Computed values

We ran r²SCAN+rVV10 with HSE06 band edges on V_C in C9H10N4S2 (space group P-1, #2) (lattice site 2i, frac. coords [0.09, 0.72, 0.44]) and found that its unpaired electrons (charge 0) is 0.00 and its unpaired electrons (charge -1) is 1.
We ran RPA+ on r²SCAN's orbitals on diffusion of interstitial Zn in anatase titania (charge state +2) (remark: this method missed its lab check) and found that its migration barrier (in all three dimensions) is 0.68 eV.
We ran r²SCAN with HSE06 band edges on H_i in HgAg2GeS4 (space group I-42m, #121) (under the most favorable growth conditions for the defect) and found that its formation energy with Fermi level at valence band top (charge +1) is 0.20 eV, its formation energy with Fermi level at valence band top (charge 0) is 1.42 eV and its formation energy with Fermi level at valence band top (charge -1) is 3.30 eV.
We ran r2SCAN on a single arsenic impurity atom in hexagonal Pd2Ge (space group P-62m, #189) (remark: it replaces Ge; with a chemical potential of -1.15 eV for the replaced atom) and found that its heat of solution from its element is -0.89 eV.
When the (001) surface of CeErS3 (space group P21/m) (ending in S over Ce and, on the other side, ending in S over S and Ce) is calculated with r2SCAN, the mean surface energy is 0.85 J/m² and the mean tensile surface stress averaged over directions is 1.0 N/m.
When NbTaSe (space group P4/nmm, #129) is calculated with r²SCAN+rVV10, the states at Fermi level with spin-orbit coupling is 0.57 per eV per atom.
We ran r²SCAN+rVV10 with HSE06 band edges on S_i in 1T-hafnium disulphide (under the most favorable growth conditions for the defect) and found that its formation energy with Fermi level at valence band top (charge +2) is 1.41 eV, its formation energy with Fermi level at valence band top (charge +1) is 1.47 eV, its formation energy with Fermi level at valence band top (charge 0) is 1.64 eV, its formation energy with Fermi level at valence band top (charge -1) is 4.34 eV and its formation energy with Fermi level at valence band top (charge -2) is 5.68 eV.
We ran r²SCAN+rVV10 with HSE06 band edges on Sr_Ag in AgAcCaTe3 (space group P21/m, #11) and found that its transition level above valence band (+1/0) is 1.45 eV and its transition level below conduction band (+1/0) is 0.03 eV.
We ran HSE06 on the C_O–Sr_Hf pair in monoclinic hafnia (space group P21/c, #14) (remark: C_O–Sr_Hf(+4) may not be converged) and found that its metastable transition level above valence band (+4/+3) is 2.90 eV and its metastable transition level below conduction band (+4/+3) is 2.79 eV.
When the (Mo_W + W_Mo) defect complex in ordered W0.25Mo0.75S2 (space group P-6m2, #187) (charge: 0) is calculated with r²SCAN+rVV10, the energy to exchange two nearby atoms is -0.04 eV.
We ran r2SCAN on the random-alloy phase of RuSi1−xHfx (x = 0.5) (space group Pm-3m, #221) and found that its volume is 14.6 Å³/atom.
We ran r2SCAN on a (1 0 0)-oriented Al3Au4MgSr2 surface (space group P-4m2, #115) (top layer SrAu2Al2, then SrMgAu2Al) and found that its work function is 3.69 eV.
When a (1 0 0) slab of vanadium dioxide(B) (top layer O, then V and 2 O) is calculated with r2SCAN, the tensile surface stress averaged over directions is -1.2 N/m.
When a (1 0 0)-oriented CoMnP surface (space group Pnma, #62) (top layer Mn, then Co) is calculated with r2SCAN, the moment within spheres of topmost atoms (Mn) is 3.37 μB.
We ran r2SCAN on a (10-11)-oriented Ti3MnCu2S8 surface (space group R-3m, #166) (top layer Ti, then Cu and, on the other side, top layer Cu, then 4 S) and found that its mean surface energy is 0.89 J/m² and its mean tensile surface stress averaged over directions is -0.6 N/m.
We ran r²SCAN with HSE06 band edges on C_O in Tb3ONSe2 (space group C2/m, #12) (remark: further charges may be stable) and found that its zero phonon line (hole capture at charge -1) is 1.47 eV, its relaxation energy (hole capture at charge -1) is 0.50 eV, its mean phonon energy (hole capture at charge -1) is 38 meV, its lower bound on the Huang Rhys factor (hole capture at charge -1) is 13.4, its classical barrier to nonradiative capture (hole capture at charge -1) is 0.46 eV and its emission peak if radiative (hole capture at charge -1) is 0.97 eV.